DFT results

| Compound | Space group | System | Method | Remark | Result |
|---|---|---|---|---|---|
| orthorhombic cadmium(II) sulfate (CdSO4) | No. 63 | (112) surface plane, terminated by O over O and O | DFT (r2SCAN) | - | outer atoms move out from slab middle (O) 0.14 Å |
| brownmillerite barium indium oxide | - | small hole polaron | DFT (r2SCAN) | no self-trapped carrier was found | trapping energy 0.00 eV |
| monoclinic BaIn$_2$O$_4$ | P2$_1$/c | H in an interstitial position (H$_{\mathrm{i}}$) | r2SCAN with HSE06 band edges | - | transition level above valence band (+1/0) 2.70 eV; transition level below conduction band (+1/0) 0.01 eV |
| monoclinic Sr$_2$Ir(OH)$_8$(100) | P2$_1$/c | terminated by H (out of OH), with O, H, O (out of OH) and Sr beneath, from the bulk band edges | hybrid DFT (HSE06) | - | ionization energy 5.5 eV |
| Sr2Bi2O7 | Imma | Sr on Bi's site, site 4d at 0.25 0.25 0.75, in equilibrium with the phases into which the crystal would decompose | r2SCAN with HSE06 band edges | further charges may be stable | formation energy with Fermi level at valence band top (charge 0) 4.60 eV; formation energy with Fermi level at valence band top (charge -1) 6.10 eV; formation energy with Fermi level at valence band top (charge -3) 9.22 eV |
| tetragonal Ga$_2$SiSe | I$\bar{4}$2d | antisite Si on the Se sublattice (Si$_{\mathrm{Se}}$), under the most favorable growth conditions for the defect | r2SCAN with HSE06 band edges | - | formation energy with Fermi level at valence band top (charge 0) 1.80 eV; formation energy with Fermi level at valence band top (charge -1) 2.02 eV; formation energy with Fermi level at valence band top (charge -2) 2.55 eV |
| rutile stannic oxide | P4$_2$/mnm | Sb–vacancy complex (Sb$_{\mathrm{Sn}}$–Vac$_{\mathrm{Sn}}$) | PBE0 | Sb_Sn–v_Sn can rearrange into a lower defect; v_Sn(-4) may not be converged; v_Sn can rearrange into a lower defect | binding energy (positive if they attract) (Sb_Sn(+1) + v_Sn(-4) → Sb_Sn–v_Sn(-3)) 1.98 eV |
| tetragonal Ga$_4$SnSb$_2$Se | I$\bar{4}$2m | C dopant on a Sb site (C$_{\mathrm{Sb}}$), under the most favorable growth conditions for the defect | r2SCAN+rVV10 with HSE06 band edges | - | formation energy with Fermi level in mid gap 1.67 eV |
| InAl4Sb5 | Imm2 | Sb on In's site | r2SCAN+rVV10 with HSE06 band edges | - | transition level above valence band (-1/-2) 1.47 eV; transition level below conduction band (-1/-2) 0.13 eV |
| C15 NaAu$_2$(100) | - | terminated by a half-occupied layer of Na, with 2 Au beneath | DFT (r2SCAN) | - | surface energy 0.8 J/m2 |
| monoclinic Ca$_3$Ga$_2$P$_4$ | C2/c | P vacancy defect (Vac$_{\mathrm{P}}$), Wyckoff position 8f (0.15, 0.09, 0.94), at the chemical potential limit most favorable to the defect | r2SCAN with HSE06 band edges | further charges may be stable | formation energy with Fermi level at valence band top (charge +3) 1.49 eV; formation energy with Fermi level at valence band top (charge +2) 1.33 eV; formation energy with Fermi level at valence band top (charge +1) 1.14 eV; formation energy with Fermi level at valence band top (charge 0) 1.87 eV; formation energy with Fermi level at valence band top (charge -1) 2.72 eV; formation energy with Fermi level at valence band top (charge -2) 4.53 eV |
| orthorhombic La$_2$Sc$_2$O$_5$(110) | Imma | ScO-terminated, with LaO beneath | DFT (r2SCAN) | - | work function 3.3 eV |
| trigonal Mg$_2$Ga$_2$S$_5$ | P$\bar{3}$m1 | - | r2SCAN+rVV10 | - | layer strain when freed 0.0 %; layer spacing in the crystal 15.21 Å; shortest contact between layers 3.82 Å |
| bixbyite indium sesquioxide | Ia$\bar{3}$ | C–Si complex (C$_{\mathrm{O}}$–Si$_{\mathrm{In}}$) | DFT (r2SCAN) | C_O–Si_In(+3) has rearranged away from the named sites | binding energy (positive if they attract) (C_O(+2) + Si_In(+1) → C_O–Si_In(+3)) 1.10 eV |
| orthorhombic Ba$_4$PtTi$_2$O$_{10}$ | Cmce | antisite Ti on the Pt sublattice (Ti$_{\mathrm{Pt}}$), under the most favorable growth conditions for the defect | r2SCAN with HSE06 band edges | - | formation energy with Fermi level at valence band top (charge 0) 0.21 eV; formation energy with Fermi level at valence band top (charge -1) 4.05 eV; formation energy with Fermi level at valence band top (charge -2) 8.10 eV |
| tetragonal Mg$_2$HgZnS$_4$(102) | I$\bar{4}$2m | Mg$_2$HgZnS$_4$-terminated, with Mg$_2$HgZnS$_4$ beneath, from the bulk band edges | hybrid DFT (HSE06) | - | electron affinity 4.1 eV |
| InP (indium(III) phosphide) | - | Mg–Mg complex (Mg$_{\mathrm{In}}$–Mg$_{\mathrm{In}}$) | hybrid DFT (HSE06) | the host may rearrange around Mg_In–Mg_In(0) | binding energy (positive if they attract) (Mg_In(-1) + Mg_In(-1) + 2 h⁺ → Mg_In–Mg_In(0)) -0.10 eV |
| orthorhombic ZnBeTe$_2$(110) | Pmn2$_1$ | ZnBeTe$_2$-terminated, with ZnBeTe$_2$ beneath | r2SCAN+rVV10 | - | tensile surface stress averaged over directions 0.2 N/m |
| chalcopyrite BeSnAs$_2$ | I$\bar{4}$2d | Al dopant on a Sn site (Al$_{\mathrm{Sn}}$) | r2SCAN with HSE06 band edges | - | transition level above valence band (0/-1) 0.03 eV; transition level below conduction band (0/-1) 1.31 eV |
| ZnO (zinc(II) oxide) | - | vacancy–H complex (Vac$_{\mathrm{O}}$–H$_{\mathrm{i}}$) | DFT (r2SCAN) | the atom fills the vacancy | binding energy (positive if they attract) (v_O(0) + H_i(+1) → v_O–H_i(+1)) 0.83 eV |
| orthorhombic MgZnSe$_2$(100) | Pmn2$_1$ | MgZnSe$_2$-terminated, with MgZnSe$_2$ beneath | r2SCAN+rVV10 | - | outer atoms move out from slab middle (Mg) -0.35 Å; outer atoms move out from slab middle (Zn) -0.52 Å |
| tetragonal InGaSb$_2$(101) | I$\bar{4}$2d | terminated by a half-occupied layer of Sb, with Ga beneath | r2SCAN+rVV10 | - | outer atoms move out from slab middle (Sb) -0.15 Å |
| CaAu4Al8Si | P4mm | (100) surface, ending in CaAu2Al4 over Au2Al4Si | DFT (r2SCAN) | - | work function 4.2 eV |
| V0.75Ti2.25O5 | P-1 | random alloy | r2SCAN+U | - | volume 11 Å³/atom |